First-principles data

the reaction ScCl* + H* → Sc* + HCl* on Al/Sc-terminated Al3Sc(111) was studied in RPBE//rev-vdW-DF2 (remark: no saddle, and the path may rise further; the top lies below the separated reactants or products), where its energy of the proposed path's top above the separately adsorbed reactants equals 2.59 eV. Within r2SCAN+rVV10 on rev-vdW-DF2 geometries, an ordered monolayer of the amine C6H7N (R-NH2 → RNH2*, R = phenyl) on pristine (0001) facet of Ru (remark: not checked against measurements; a small difference, which magnifies errors) is found to have a reaction energy per added molecule (on going from 3.17 to 3.97 per nm², negative if favourable) of -0.9 eV. Si(OEt)4 adsorbed on chlorinated monoclinic HfO2(-111), with 2.3 terminal Cl and 6.9 bridging Cl per nm² (coverage 0.76 per nm², intact) was studied in r2SCAN+rVV10 (remark: not checked against measurements), where its adsorption energy (negative if bound) equals -0.72 eV. Substitutional As solute on the In site at the (0001) growth fault (I1) in InN (space group P6_3mc, #186) (charge state 0) was studied in HSE06 on r2SCAN geometries (remark: not checked against measurements; the reference site may not be converged; the charge may not stay on the guest), where its segregation energy (on the site nearest the fault plane, negative if bound) equals -0.056 eV and its segregation energy (on the lowest site near the fault, negative if bound) equals -0.074 eV. gaseous ReOCl2 (name: dichlorooxorhenium) was studied in ωB97M-V//ωB97X-D3(BJ), where its Re 5d share of the extra electron's orbital in the relaxed anion equals 86 %, its Cl 3p share of the extra electron's orbital in the relaxed anion equals 13 % and its root-mean-square radius of the extra electron's orbital in the relaxed anion equals 1.4 Å. Within HSE06+rVV10 on r2SCAN+rVV10 geometries, Pt single atom + V_S(top) in free-standing GaS monolayer (remark: the same calculation in r2SCAN+rVV10 missed its lab check; the path crosses beside the opening) is found to have an energy relative to the free atom (at the transition state for passing through) of -2.71 eV and an energy relative to an adatom on the pristine sheet (at the transition state for passing through) of 0.66 eV. An F atom (bonded to Al and Ru of the surface) of reacted WF6 (split into F4W (on Al and Ru) and 2 × F (on Al and Ru)) on bare RuAl(110) (coverage 1.00 per nm²) was studied in r2SCAN ΔSCF on r2SCAN+rVV10 geometries (remark: not checked against measurements; other products may be lower), where its core-level F 1s binding-energy shift (relative to F bonded to W in gaseous WF6, after adding the adsorbate-free surface's work function) equals -4.43 eV, its initial-state part of the F 1s shift (relative to F bonded to W in gaseous WF6, after adding the adsorbate-free surface's work function) equals -1.80 eV and its final-state (screening) part of the F 1s shift (relative to F bonded to W in gaseous WF6, after adding the adsorbate-free surface's work function) equals -2.63 eV. Within transition-state theory on RPBE with r2SCAN+rVV10's prefactor, a single Cu adatom at an A step (with a square microfacet), with Sb in every second site of its edge, of Cu(111) (remark: the same calculation in r2SCAN+rVV10 missed its lab check on barriers; the adatom is metastable, as it's lower once it enters or rearranges the surface; the added element's arrangement is assumed) is found to have a rate per path of descending the step by a hop (25 °C) of 2.4 s⁻¹, a rate per path of descending the step by a hop (100 °C) of 640 s⁻¹, a rate per path of descending the step by a hop (250 °C) of 370000 s⁻¹ and a rate per path of descending the step by a hop (400 °C) of 1.2e+07 s⁻¹. the aqueous cleavage of the Ga-P bond of Ga(OH)2(H2O)-PH2 (a cluster model of GaP) by acid hydrolysis with H3O⁺ (3 further explicit waters, etchant at 1 mol/L, hydrolysis) was studied in ωB97M-V/SMD//B3LYP-D4 (remark: this method missed its lab check; the metal has fewer neighbors than in many solids, so may react far more easily than its film; the metal may hold too few waters; ωB97M-V's barriers on metals are below measured ones), where its gas-phase electronic part of the Gibbs energy barrier at 25 °C equals 111.2 kJ/mol, its continuum solvation part of the Gibbs energy barrier at 25 °C equals -30.6 kJ/mol, its zero-point part of the Gibbs energy barrier at 25 °C equals -13.7 kJ/mol, its thermal enthalpy part of the Gibbs energy barrier at 25 °C equals -0.9 kJ/mol and its entropic (-TΔS) part of the Gibbs energy barrier at 25 °C equals 1.6 kJ/mol. YAu2 (space group I4/mmm, #139) (crystal structure from r2SCAN) was studied in r2SCAN meta-GGA, where its ballistic conductance per area (across the (001) plane) equals 0.491 ×10¹⁵ S/m², its ballistic conductance per area (across the (100) plane) equals 0.437 ×10¹⁵ S/m², its ballistic conductance per area (across the (110) plane) equals 0.450 ×10¹⁵ S/m², its ballistic conductance per area (across the (101) plane) equals 0.457 ×10¹⁵ S/m² and its ballistic conductance per area (across the (111) plane) equals 0.458 ×10¹⁵ S/m². the gas-phase dissociative ionization e⁻ + WO2(OH) → WO(OH)⁺ + O + 2 e⁻ was studied in ωB97M-V//ωB97X-D3(BJ) (remark: not checked against measurements), where its thermochemical threshold energy at 0 K equals 15.19 eV. Within r2SCAN + Boltzmann transport with a constant relaxation time, Pd3As (space group I-4, #82) (crystal structure from r2SCAN) (remark: this method missed its lab check on Hall coefficients for a constant mean free path; the mean Hall coefficient's sign depends on the scattering that is assumed; so anisotropic that a polycrystal's value can lie far from the mean) is found to have an ordinary weak-field Hall coefficient at 295 K (negative if electron-like) (field along a) of 0.147 ×10⁻¹⁰ m³/C, an ordinary weak-field Hall coefficient at 295 K (negative if electron-like) (field along c) of 6.31 ×10⁻¹⁰ m³/C and an ordinary weak-field Hall coefficient at 295 K (negative if electron-like) (averaged over directions) of 2.20 ×10⁻¹⁰ m³/C.